First-principles data

* LaCo<sub>4</sub>B [P6/mmm, #191]: HSE03 DOS near E<sub>F</sub> (about ±0.4 eV) 0.453 states/eV per atom, spin polarization P close to the Fermi level -29.09 %, largest on-site spin moment 2.139 Bohr magnetons
* TaW<sub>2</sub>SnS<sub>8</sub>, Se on the S site (next to 3 W) in a sheet, sublattice concentration 1/32: GAM DOS near E<sub>F</sub> (about ±0.4 eV) 0.285 states/eV per atom
* full-Heusler ScNi<sub>2</sub>In, Ta on the Sc site, sublattice concentration 1/8: PBEsol DOS near E<sub>F</sub> (about ±0.4 eV) 0.668 states/eV per atom
* MgPd<sub>5</sub>Al<sub>2</sub> [Fmmm, #69]: PBEsol DOS near E<sub>F</sub> (about ±0.4 eV) 0.347 states/eV per atom